DFT results

formula & symmetry & system & method & remark & substitution energy E_sub [eV] \\
\hline
Ti3Al & P63/mmc & Hf substituting for Ti, under -2.25% of biaxial strain in the (0001) plane, 1 in 18 & DFT-PBEsol & - & 0.4 \\
orthorhombic B1 Li3 S3 & No. 62 & germanium-for-boron substitution, 1 in 4 & DFT (LDA) & doubtful: it includes the strain energy of another functional's geometry & 1.2 \\
monoclinic O7 Si2 Sn1 Zn1 & No. 5 & antimony-for-silicon substitution, 1 in 6 & PET-OMat-S+D3(BJ) (machine-learned potential) & - & 5.8 \\
tetragonal Ge1 Ir1 Pd1 & No. 129 & gallium-for-germanium substitution, 1 in 8 & DFT-PBE & - & 0.2 \\
hexagonal N4 Ta3 W1 & No. 187 & bismuth-for-tantalum substitution (site 2 of 2), 1 in 12 & AM05 & doubtful: it includes the strain energy of another functional's geometry & 7.0 \\
WC-type WN & - & sulfur-for-nitrogen substitution, 1 in 18 & DFT (LDA) & doubtful: it includes the strain energy of another functional's geometry & 2.5 \\
C15 CaAl2 & No. 227 & gallium-for-aluminum substitution, 1 in 16 & LAK & doubtful: it includes the strain energy of another functional's geometry & -0.2 \\
tetragonal Ba3 Hf2 O9 Zr1 & No. 123 & iron-for-hafnium substitution, 1 in 4 & DFT-PBEsol & doubtful & 7.7 \\
tetragonal Al1 Co2 Ni1 & No. 139 & copper-for-nickel substitution, 1 in 8 & DFT-PBEsol & - & 0.5 \\
trigonal Ba1 Bi2 Mg2 & No. 164 & arsenic-for-bismuth substitution, 1 in 12 & r2SCAN+rVV10 & doubtful: it includes the strain energy of another functional's geometry & -0.7 \\
AlB2N3 & I-4m2 & Si substituting for Al, 1 in 5 & PBE+D3(BJ) & doubtful: it includes the strain energy of another functional's geometry & 2.3 \\
orthorhombic Al1 As3 Bi1 In3 & No. 38 & silicon-for-bismuth substitution, 1 in 4 & DFT (LDA) & - & 0.2 \\
trigonal Bi2 Ge1 Sb2 Te7 & No. 156 & titanium-for-antimony substitution (site 2 of 2), 1 in 6 & rev-vdW-DF2 & - & -0.8 \\
rhombohedral ordered Sn0.5Ge0.5 & No. 166 & gallium-for-tin substitution, 1 in 14 & DFT-PBE & doubtful: it includes the strain energy of another functional's geometry & 0.1 \\
orthorhombic I2 N2 Ti1 Zr1 & No. 25 & selenium-for-iodine substitution (3-fold site), 1 in 8 & DFT (LDA) & doubtful: it includes the strain energy of another functional's geometry & 1.9 \\
rhombohedral Mg1 S3 Zn2 & No. 160 & indium-for-zinc substitution (site 3 of 4), 1 in 16 & DFT-PBE & - & 1.7 \\